Simulation summary

formula & symmetry & method & result \\
\hline
PuK$_{2}$I$_{4}$Cl$_{2}$ & C2/m, no. 12 & r2SCAN+U & calculated smallest direct band-gap energy E$_{g}$,dir 0.78 eV; calculated fundamental gap including spin–orbit effects 0.88 eV \\
CsCoPuCl6 & C2 & r2SCAN+U & electric field gradient V$_{zz}$ at Cs -5.52 ×10²¹ V/m²; EFG asymmetry (Cs) 0.09; size of the Cs NMR quadrupolar coupling C$_{Q}$ 0.458 MHz; frequency of the uppermost Cs NQR line 0.098 MHz; electric field gradient V$_{zz}$ at Co 7.86 ×10²¹ V/m²; EFG asymmetry (Co) 0.13 \\
Sc$_{6}$BS$_{5}$ & C2/m, no. 12 & r²SCAN & G 71.5 GPa; E 174 GPa; transverse contraction ratio 0.21; ρ$_{calc}$ 3.51 g cm⁻³; inverse volume compressibility 102 GPa; elastic anisotropy (universal index) 0.25 \\
YSc2Zn6 & P6/mmm & r²SCAN & electric field gradient V$_{zz}$ at Y -2.18 ×10²¹ V/m²; EFG asymmetry (Y) 0.00; electric field gradient V$_{zz}$ at Sc -1.89 ×10²¹ V/m²; EFG asymmetry (Sc) 0.00; size of the Sc NMR quadrupolar coupling C$_{Q}$ 10.1 MHz; frequency of the uppermost Sc NQR line 2.16 MHz \\
Zn$_{3}$Ag$_{4}$ & I4/mmm, no. 139 & r²SCAN & calculated VBM–CBM gap 0.00 eV \\
Tm2Mo3Si4 & P21/c & r²SCAN & elastic tensor component C$_{11}$ 303 GPa; elastic tensor component C$_{12}$ 118 GPa; elastic tensor component C$_{13}$ 95.0 GPa; elastic tensor component C$_{22}$ 299 GPa; elastic tensor component C$_{23}$ 89.2 GPa; elastic tensor component C$_{33}$ 333 GPa \\
Rh$_{2}$NiMg$_{3}$ & Cmmm, no. 65 & r²SCAN & density of states at the Fermi energy 0.41 per eV per atom \\
RhSbO$_{4}$ & Imma, no. 74 & r2SCAN shifted to the HSE06 gap & refractive index n along [100] at λ = 589 nm 2.28; index of refraction along b at a wavelength of 589 nm 2.15; index of refraction along c at a wavelength of 589 nm 2.23 \\
YAuIn & P63/mmc & r²SCAN & electric field gradient V$_{zz}$ at Y 0.26 ×10²¹ V/m²; EFG asymmetry (Y) 0.00; electric field gradient V$_{zz}$ at In 3.13 ×10²¹ V/m²; EFG asymmetry (In) 0.00; size of the In NMR quadrupolar coupling C$_{Q}$ 58.4 MHz; frequency of the uppermost In NQR line 9.73 MHz \\
Al$_{8}$Au$_{4}$SrSi & P4mm, no. 99 & r²SCAN & elastic tensor component C$_{11}$ 171 GPa; elastic tensor component C$_{12}$ 56.1 GPa; elastic tensor component C$_{13}$ 79.0 GPa; elastic tensor component C$_{33}$ 157 GPa; elastic tensor component C$_{44}$ 57.9 GPa; elastic tensor component C$_{66}$ 38.6 GPa \\
Pt$_{2}$CaSr$_{2}$ & P4/mbm, no. 127 & r²SCAN & Fermi-level density of states g(E$_{F}$) in the presence of SOC 0.22 per eV per atom \\
SrNi2Ga3 & Cmcm & r²SCAN & imaginary part of the interband dielectric function at 3 eV 13; imaginary part of the interband dielectric function at 5 eV 7.8 \\
VTl$_{2}$Br$_{4}$ & Pbam, no. 55 & r2SCAN+U+rVV10 & 6s orbital population per Tl atom (occupied states) 1.9; Tl 6s-band center vs. VBM (occupied states) -4.78 eV; 6p orbital population per Tl atom (occupied states) 0.9; 3d orbital population per V atom (occupied states) 3.6; V 3d-band center vs. VBM (occupied states) -1.04 eV; 4p orbital population per Br atom (occupied states) 5.4 \\
Pt$_{3}$Zr$_{2}$Mg$_{2}$ & R3m, no. 160 & r²SCAN & average volume of magnesium atoms by Bader partitioning 5.9 Å^3; average volume of zirconium atoms by Bader partitioning 14.4 Å^3; average volume of platinum atoms by Bader partitioning 30.4 Å^3 \\
PtBa$_{5}$N & C2/c, no. 15 & r²SCAN & net magnetization 0.03 μB/atom \\
Ga$_{2}$Pd$_{3}$ & R$\bar{3}$m, no. 166 & r²SCAN & bare conduction-electron plasma energy E$_{p}$ 6.25 eV; smallest principal Drude plasma energy ħω_p 4.58 eV; energy of the lowest-lying plasmon 12.50 eV; localized surface plasmon resonance quality factor −ε$_{1}$/ε$_{2}$ at 633 nm 0.72; percentage of solar radiation absorbed by an opaque slab 36 %; visible transmittance T$_{vis}$ at a film thickness of 10 nm 39 % \\